Computed values

- Ru(0001) with a terrace F density of 1.0 per nm², etch step *RuO3 + *F → RuO3F(g) (the Ru is an adatom, and takes F from the terrace), surface area of 1.01 nm² per cell: RPBE//r2SCAN+rVV10 (remark: not checked against measurements; a structure isn't fully relaxed; its electronic state is in doubt; other bonds change too) ΔE_r for forming the adsorbed products, before they desorb 0.37 eV
- amorphous InGaZnO4, O atom (bonded to 1 In, 1 Ga and 1 Zn; 2.93 Å from the defect) at interstitial H (charge -1; as H on metal; nearest metals In at 1.8 Å, Zn at 2.0 Å, Ga at 2.9 Å, Ga at 3.0 Å and Ga at 3.2 Å): LAK on r2SCAN geometries (remark: such values missed their lab check; a learned potential made the glass; usually not the lowest form at this charge; includes a lasting rearrangement of the glass) ¹⁷O C_Q 4.95 MHz
- amorphous SiO2 with 4.1 OH per nm², inhibitor layer of HCOOH (bound by HCOOH + OH* → CHO2* + H2O), 1.45 nm² cell: rev-vdW-DF2//r2SCAN+rVV10 (remark: r2SCAN+rVV10 missed its lab check on layers' densities and losses; one patch of a glass that a learned potential made; the full layer is unfavourable at 200 °C and 100 Pa; the slab has a lower form) ΔE_rxn per added molecule, 3.4 → 4.1 nm⁻² 0.50 eV
- balanced reaction Mo(PF3)6(g) + 18 HCOOH(g) ⟶ Mo(s) + 18 HF(g) + 6 PH3(g) + 18 CO2(g): r2SCAN+rVV10//rev-vdW-DF2 (remark: this method missed its lab check, putting depositions too far uphill) ΔE_rxn (electronic) 14.02 eV, reaction free energy at 200 °C with each gas at 1 bar -3.19 eV, reaction free energy at 300 °C with each gas at 1 bar -6.30 eV, reaction free energy at 400 °C with each gas at 1 bar -9.42 eV
- amorphous Al2O3 with 7.2 OH per nm², surface O atom (bonded to H and 2 Al, and to Hf of the adsorbate; donating an H bond to O; 1.4 Å below the adsorbate-free surface's top heavy atom) beside intact adsorbed HfF4, coverage 0.90 per nm²: HSE06 ΔSCF on r2SCAN+rVV10 geometries (remark: its lab check passed, but had no case like this; one small patch, and a learned potential made the glass; the surface is metastable, as it has a lower form; a bond of the surface opens) O 1s BE (vs. E_vac of the adsorbate-free surface, one-point calibration to experiment) 537.31 eV, XPS chemical shift of O 1s from the substrate component 1.32 eV
- two-atom system of uncharged Cl and K in free space, in the lowest electronic state located: scalar-relativistic r2SCAN gap from the lowest to the next electron configuration found with the atoms 0.15 Å apart 0.59 eV, gap from the lowest to the next electron configuration found with the atoms 0.2 Å apart 0.44 eV, gap from the lowest to the next electron configuration found with the atoms 0.25 Å apart 0.37 eV, gap from the lowest to the next electron configuration found with the atoms 0.3 Å apart 0.51 eV, gap from the lowest to the next electron configuration found with the atoms 0.35 Å apart 0.08 eV, gap from the lowest to the next electron configuration found with the atoms 0.4 Å apart 0.95 eV
- GaAs(110) fully covered with Ga-OH and As-H groups (one OH per top Ga, one H per top As), O atom (in ClMoO2; bonded to Mo; one of 2 alike) of the adsorbed product of the step O-H* + MoO2Cl2 → O-MoO2Cl* + HCl, θ = 0.74 nm⁻²: PBEsol ΔSCF on r2SCAN+rVV10 geometries (remark: its lab check passed, but had no case like this; the surface is metastable, as it has a lower form; the product may have lower forms; less sure, as electrons probably drifted into a level that the hole pulls down) O 1s BE (vs. E_vac of the adsorbate-free surface, one-point calibration to experiment) 535.76 eV
- a free-standing (111) film of 5 cation layers cut from rhombohedral (R3) HfO2, indexed on a 5.1 × 5.1 × 5.1 Å cell, with 2 H2O taken up on each face per 44 Å² cell, faces named by its polarization as cut: r2SCAN+rVV10 (remark: this method missed its lab check; the film left that phase as it relaxed, and what it became depends on the search; rough, as the bare film leaves this phase) E_ads per H2O on the clean slab (negative if exothermic) -1.487 eV
- adsorbed CF4 on Si(110):H with every surface Si site bearing one H, molecular adsorption, coverage 0.80 nm⁻²: rev-vdW-DF2//r2SCAN+rVV10 (remark: not checked against measurements) adsorbate binding energy E_b (more negative = stronger binding) -0.12 eV
- adsorbed CN on the N/Ti-terminated (100) surface of TiN, in-plane cell area 1.07 nm²: rev-vdW-DF2 φ (coverage 11.2 nm⁻²) 9.00 eV, mean Bader charge per adsorbate at 11.2 per nm² -0.48 e
- cubic Al3Li in Pm-3m, no. 221, stoichiometric composition: RPBE + transition-state theory with r2SCAN vibrations (remark: the same calculation in r2SCAN missed its lab check on diffusion in compounds; a lower path may exist) local Arrhenius slope at 300 °C, as an activation energy, of the net-transport (not tracer) diffusivity of Li 1.74 eV, log₁₀(D / cm² s⁻¹) for net Li transport at 100 °C (non-tracer) -23.2, log₁₀(D / cm² s⁻¹) for net Li transport at 300 °C (non-tracer) -15.1, log₁₀(D / cm² s⁻¹) for net Li transport at 400 °C (non-tracer) -12.8
- W in Im-3m, interstitial C, under 1 bar each of CH4 and H2, if no compound forms: PBEsol on rescaled r2SCAN geometries (remark: the same calculation in r2SCAN missed its lab check on heats of solution) log10 of the equilibrium concentration of dissolved C in atoms per host atom at 100 °C -33.8, log10 of the equilibrium concentration of dissolved C in atoms per host atom at 400 °C -16.3, log10 of the equilibrium concentration of dissolved C in atoms per host atom at 800 °C -7.9
- overlayer of C6H6 on Si-terminated Mo3Si(110), in-plane cell area 1.35 nm²: RPBE//rev-vdW-DF2 (remark: not checked against measurements) ΔE_ads per adsorbate (mean, 0.7 nm^-2, negative = exothermic) 0.25 eV, ΔE_ads per adsorbate (mean, 1.5 nm^-2, negative = exothermic) 0.25 eV, ΔE_ads per adsorbate (mean, 2.2 nm^-2, negative = exothermic) 0.29 eV, ΔE_ads per adsorbate (mean, 3.0 nm^-2, negative = exothermic) 0.29 eV
- V_O–Cl complex near the a-SiO2/a-InGaZnO4 interface, model 2, d_int = 0.5 Å (in a-InGaZnO4, from interface #2): DFT (r2SCAN) (remark: one site in one model; the defect moves or rebonds away from this site; a lower structure may be missing; includes a wider rearrangement of the stack; not checked against measurements) binding energy of Cl relative to a free Cl atom (positive if bound), Fermi level at the VBM of amorphous InGaZnO4 1.72 eV, energy gain on capture of a free Cl atom (positive if bound), Fermi level at the centre of the a-InGaZnO4 gap 2.47 eV, Cl binding energy with E_F at the conduction band edge of a-InGaZnO4 (free-atom reference, positive = bound) 3.23 eV
- Ga-site Sn with added H close to the a-Al2O3/a-InGaZnO4 interface, d_int = 0.6 Å (in a-InGaZnO4, from interface #1): hybrid DFT (HSE06) (remark: one site in one model) M_tot (spin) for charge state 0 0.00 μB
- monoclinic HfZrO4 in Pc, no. 7, interstitial As (As_i), atomically ordered alloy, minimum-energy site along the migration pathway: DFT (r2SCAN) (remark: a rival form or path lies close; not checked against measurements) lowest eigenvalue of the elastic dipole tensor in charge state -1, with the Fermi level at the VBM (positive for lattice expansion) 21.5 eV, intermediate principal value of the elastic dipole tensor (positive = expansive) for charge state -1, Fermi level at the VBM 34.2 eV, largest principal value of the elastic dipole tensor in charge state -1 with the Fermi level at the VBM (positive for lattice expansion) 38.1 eV